Calculated properties

The Sb_N defect in wurtzite aluminium nitride in P6_3mc (net spin 3 μB at charge +3 and 2 μB at charge +2) was studied in HSE06 (remark: the spin is unsure; such energies were too low in their lab check), where its vertical emission energy for radiative electron capture at charge state +3 equals 4.03 eV, its optical ionization energy (vertical) for electron detrapping from charge +2 equals 5.37 eV, its vertical optical emission energy, defect to valence band, charge +2 before capture equals 0.22 eV and its vertical excitation energy from the VBM to the defect level, initial charge state +3 equals 1.56 eV.

The reaction Zn(Me2amd)2* → Zn vacancy + Zn(Me2amd)2(g) (Me2amd = N,N'-dimethylacetamidinate) at a top Zn atom (originally bonded to 4 Cl) on (100) surface of δ-ZnCl2 (1.82 nm² cell) was studied in RPBE//r2SCAN+rVV10 (remark: not checked against measurements; a state may be metastable), where its E_des(etch product) equals 0.08 eV.

Within HSE06 ΔSCF on r2SCAN+rVV10 geometries, a Cl atom (in BClHO; bonded to B; accepting an H bond from O) of the adsorbed product of the step O-BCl2* + H2O → O-BCl(OH)* + HCl (earlier: BCl3 binds at O-H and loses Cl as HCl) on am-InGaZnO4 with a surface OH concentration of 6.9 per nm² (coverage 0.86 per nm²) (remark: not checked against measurements; one small patch, and a learned potential made the glass; the surface is metastable, as it has a lower form; the product may have lower forms) is found to have an E_B(Cl 2p3/2) − E_B(Cl 2p3/2, Cl bonded to B in BCl3 gas) of -2.55 eV.

Within PBEsol ΔSCF on r2SCAN geometries, the Cd_Ga defect in hexagonal gallium mononitride (charge -1, atom: Ga with 4 N at 1.89 to 1.96 Å, 3.2 Å from the defect) (remark: such values missed their lab check, which had only other elements) is found to have a Ga 2p core-level shift relative to the perfect crystal of -0.50 eV.

Within r2SCAN+rVV10//rev-vdW-DF2, SiH2Cl2* on Si-terminated PtSi(011) (b < a < c) at a preadsorbed F coverage of 5.1 nm⁻² (1.58 nm² cell) (remark: the same calculation in rev-vdW-DF2 missed its lab check on clean surfaces) is found to have a ΔE_ads (negative for stable adsorption) of -0.42 eV and a shift in adsorption energy vs. the clean surface (positive if weaker) of -0.02 eV.

The reaction Ca-O + HF → Ca-F + H-O of one molecule with one Ca-O bond in amorphous phase of CaMgSi2O6 (at one 2.26 Å bond picked as typical, with the attacked Ca bonded to 6 O, and the leaving O to 1 Si and 3 Ca at angles of 90°, 117° and 127° to the bond) was studied in PBE0-D3(BJ) on r2SCAN+rVV10 geometries (remark: a learned potential made the glass), where its calculated zone-centre energy gap of the cell prior to the molecule's arrival equals 6.59 eV.

Within LAK on r2SCAN geometries, an H atom (no metal; nearest O at 2.62 and 2.70 Å; H at 0.746 Å) at an O vacancy with two H 2.3 and 2.4 Å away (charge +1; as H2; the missing O was bonded to 3 Ga; the metals nearest to the vacant site are Ga at 1.7 Å, Ga at 2.6 Å, Ga at 2.8 Å, Ga at 2.9 Å and Ga at 3.4 Å) in amorphous Ga-Zn mixed oxide with a molar Ga-to-Zn ratio of 5:1 (remark: not checked against measurements; a learned potential made the glass; this form is never the stable one in HSE06) is found to have a ¹H isotropic hyperfine coupling constant of 14.5 MHz, a principal hyperfine parameter A_ii of ¹H (smallest in magnitude) of 12.6 MHz, a principal ¹H hyperfine coupling constant of intermediate magnitude of 13.4 MHz and a ¹H hyperfine coupling tensor principal component (largest in magnitude) of 17.5 MHz.

Within r2SCAN with semicore states, an O atom (bonded to 2 In and 2 Zn at 1.98 to 2.35 Å) in amorphous mixed oxide of indium, gallium and zinc in the atomic proportions 3:2:1 (defect-free, quenched sample 3) (remark: such values missed their lab check; a learned potential made the glass) is found to have a ¹⁷O QCC (C_Q) of -2.58 MHz.

Within ωB97M-V/C-PCM//B3LYP-D4, the aqueous cleavage of the Si-N bond of Si(OH)3-N(CH3)SiH3 (a cluster model of SiCN) by F⁻ (3 further explicit waters, etchant at 1 mol/L, associative path) (remark: this method missed its lab check) is found to have a G(INT3, adduct) − G(separated reactants) at 25 °C of 34.8 kJ mol⁻¹, a Gibbs free energy of the fourth transition state (Si-N bond cleavage) relative to the separated reactants at 25 °C of 37.0 kJ mol⁻¹ and a Gibbs energy ΔG of the post-reactive complex relative to the reactants at infinite separation (25 °C) of -11.4 kJ mol⁻¹.

Within HSE06, an O atom (bonded to 3 Al at 1.74 to 1.96 Å; 2.8 Å from the defect's centre; 2.2 Å into the amorphous Al2O3 from the interface) at an O vacancy with added S (charge 0; 0.1 Å into the amorphous Al2O3 from the interface) in a stack of amorphous InGaZn4O7 capped with amorphous Al2O3 (remark: one small model of the interface; includes a wider rearrangement of the stack) is found to have a ground-state IAO charge of O of -0.91 e.

Within HSE06 ΔSCF on r2SCAN geometries, Zr on La's site next to interstitial H in hexagonal La2O3 in P-3m1 (charge -2, atom: O with 5 La at 2.47 to 2.80 Å, 3.4 Å from the defect) (remark: such values missed their lab check) is found to have an O 1s core-level shift relative to the same site in the perfect crystal of -0.43 eV and an O 1s core-level binding energy shift relative to the average over O sites in the perfect crystal of -0.69 eV.

Al diffusion in bulk Cu was studied in RPBE+D4 (remark: the same calculation in r2SCAN missed its lab check), where its migration energy of the Al–vacancy pair on Cu sites equals 0.78 eV.

Within LAK on r2SCAN geometries, a Zn atom (bonded to 4 O; 3.76 Å from the defect) at interstitial H (charge -1; as H on metal; nearest metals Zn at 1.7 Å, In at 1.9 Å, Zn at 2.2 Å, Zn at 3.3 Å and Zn at 3.3 Å) in amorphous mixed oxide of indium, gallium and zinc in the atomic proportions 5:1:6 (remark: such values missed their lab check; a learned potential made the glass; usually not the lowest form at this charge) is found to have a zinc-67 quadrupolar coupling C_Q of 14.8 MHz.

Within RPBE//rev-vdW-DF2, the dissociation of adsorbed SiFCH3 into adsorbed SiCH3 and F on the Si/Ti-terminated Ti5Si3(0001) surface (remark: not checked against measurements; the program warned about an electronic state) is found to have a reaction energy relative to isolated adsorbed species, without coadsorbate interactions of -0.73 eV.

Within rev-vdW-DF2 with HSE06 band edges, the Pd_Al defect in rhombohedral lanthanum aluminium oxide (with the pure elements as reservoirs) (remark: not checked against measurements) is found to have a defect formation enthalpy with the Fermi energy at midgap of 8.35 eV and an energetically most favorable charge state, Fermi level halfway between VBM and CBM of 1 e.

Within HSE06 (partly with r2SCAN force constants) + T-matrix and Boltzmann transport, Cl on N's site in BN in F-43m (neutral) (remark: the same calculation in r2SCAN missed its lab check; from a small supercell, whose images affect the defect strongly) is found to have a phonon thermal conductivity at 300 K and a defect density of 1 × 10¹⁷ cm⁻³ of 902 W/(m·K), a phonon heat conductivity for 1 × 10¹⁸ defects per cubic centimetre at 300 K of 877 W/(m·K), a 300 K lattice thermal conductivity at a defect density of 1E19 cm-3 of 722 W/(m·K), a phononic thermal conductivity at 300 K with 1 × 10²⁰ defects per cubic centimeter of 391 W/(m·K) and a lattice thermal conductivity at 300 K for a defect concentration of 1 × 10²¹ cm⁻³ of 163 W/(m·K).